Computed values

According to LDA, the (111) surface of L12 TaCo3 [Pm-3m] (6.2 Å film) has a work function of 5.24 eV. At the RPBE level, a (010)-oriented surface of CuIn2 [C2/m] (5.2 Å slab) shows a work function of 4.02 eV. At the r2SCAN level, a (11-20)-oriented surface of α-Hf (9.6 Å slab) shows a work function of 3.19 eV. Measurements on Hf (P63/mmc) find a work function of 3.53 eV (Richardson plot, bulk metal, thermionic emission). At the BLYP level, the (11-20) surface of GeSiCSn [R3m] (9.3 Å film) shows a work function of 4.09 eV. At the r2SCAN level, a (001)-oriented surface of Ga2La [Imma] (4.2 Å slab) shows a work function of 2.88 eV. At the PBEsol level, a (101)-oriented surface of anti-ThCr2Si2-type BiLa2O2 (7.7 Å slab) shows a work function of 2.16 eV. According to LDA, a (110)-oriented surface of CuNi2Zn [Fm-3m] (6.0 Å slab) has a work function of 5.18 eV. According to PBEsol, the (11-20) surface of FeNiTe2 [P-3m1] (7.8 Å film) (remark: doubtful) has a work function of 4.34 eV. At the r2SCAN level, a (11-20)-oriented surface of hexagonal B2Ti (9.1 Å slab) shows a work function of 4.62 eV. In experiments on B2Ti (P6/mmm), the work function is 4.19 eV. At the PBE level, an atomically thin sheet of ordered HfSnSe2Te1.5S0.5 (remark: doubtful) shows a work function of 5.41 eV. At the PBEsol level, a (001)-oriented surface of GeRuTi [P4/nmm] (12.1 Å slab) shows a work function of 3.92 eV. At the LDA level, a (10-10)-oriented surface of GaMgY [P-62m] (12.3 Å slab) shows a work function of 3.41 eV. According to PBEsol, a (100)-oriented surface of AlBrN2Sn [I-4m2] (3.7 Å slab) has a work function of 5.03 eV. According to LDA, a neutral Ge vacancy in a sheet of GeSSe (under -1% of biaxial strain in its plane, 36-atom cell) (remark: doubtful) has a work function of 5.34 eV. According to WC, a (010) film of NiCu2 (about 11 Å thick, with Fe for the outermost Cu) has a work function of 4.43 eV. According to PBEsol, Br substituting for Te (site 1 of 2) in a sheet of MoSeTe (8.33% Br) (remark: doubtful) has a work function of 4.73 eV. According to r2SCAN+rVV10, an atomically thin sheet of GeSb2SeTe3 [R3m] (2-layer) (remark: doubtful) has a work function of 5.85 eV. At the rev-vdW-DF2 level, a (100)-oriented surface of Ge2HfPt [Pmn21] (5.8 Å slab) shows a work function of 4.57 eV. According to LDA, a slab model of the (0001) surface of AuMg3 (ca. 8 Å thick, outermost magnesium exchanged for aluminum) has a work function of 4.32 eV. According to r2SCAN, the (001) surface of CrSi [P213] (6.8 Å film) (remark: doubtful) has a work function of 4.41 eV. Experiment gives CrSi (P213) a work function of 3.47 eV (298 K). At the PBEsol level, a (010)-oriented surface of NiPtSi2 [Pmc21] (11.7 Å slab) shows a work function of 4.62 eV. At the PBE level, a slab model of the (001) surface of Cu (ca. 7 Å thick, outermost copper exchanged for ruthenium) shows a work function of 5.25 eV. According to vdW-DF-C09, the (100) surface of NiSi [Pmmn] (8.9 Å film) has a work function of 4.66 eV. In experiments on NiSi (Pnma), the work function is 4.82 eV. According to LDA, a (001)-oriented surface of B20 RhSn (7.6 Å slab) has a work function of 4.70 eV.